DFT results

MoAlC (P31m) by PET-MAD-S 1.6 (machine-learned potential) -> formation enthalpy -0.01 eV per atom
LiGaMo2O8 (P-1), -3.6% biaxial strain in the (010) plane, other dimensions held by PET-MAD-S 1.6 (machine-learned potential) -> strain energy E_s 16.41 meV per atom, mean biaxial stress (tension positive) -6.053 GPa
Ta2O5 (Pmmn) by BLYP -> electron effective mass 0.48 m_0
Fe6Mn6EuB6 (R-3m) by PBE+U -> calculated band gap on the k-point mesh, which may exceed the true gap (0 if below 0.1 eV) 0.00 eV
Cd4MgBaSb4 (P2/m) by DFT-PBE -> bulk modulus B 37 GPa
Si2CGe (P3m1), +3% biaxial strain in the (0001) plane by PET-OMAD-S (machine-learned potential) -> strain energy E_s 16.16 meV per atom, mean biaxial stress (tension positive) 5.696 GPa
CsRbGe2Cl6 (Pm), +1.6% uniaxial strain along [100] by hybrid DFT (HSE06) -> calculated E_gap 4.68 eV
BeZnSTe (Cm), -0.8% biaxial strain in the (001) plane by DFT (r2SCAN) -> d_max from S to its first coordination shell 2.366 Å, perpendicular strain ε_⊥ along the (001) normal 0.626 %
SbSI (P21/m), -0.5% uniaxial strain along [100] by PBE+D3(BJ) -> lattice parameter a 9.251 Å, b 4.050 Å, length of lattice vector c 10.11 Å, ρ 4.922 g cm⁻³, average nearest-neighbour interatomic distance 2.724 Å, distance from iodine to the closest atom in its first coordination shell 3.116 Å; vs experimental value: unstrained SbSI (phase not stated): density 5250 kg/m³, or 5.25 g/cm³ (273 K)
Sn2PdLi (Fm-3m) by WC -> formation enthalpy -0.40 eV per atom
NiZrSi2 (Pmc21), +1% biaxial strain in the (100) plane by DFT (r2SCAN) -> density of states within about 0.2 eV of the Fermi energy 0.540 states/eV per atom, strain energy E_s 2.653 meV per atom, mean biaxial stress (tension positive) 2.878 GPa
InBAl2Sb4 (Pmm2) by DFT-PBEsol -> ρ 5.087 g cm⁻³, average nearest-neighbour interatomic distance 2.499 Å, lattice parameter a 4.205 Å, b 8.550 Å, length of lattice vector c 6.053 Å, average B-site bond length (4 nearest neighbors) 2.359 Å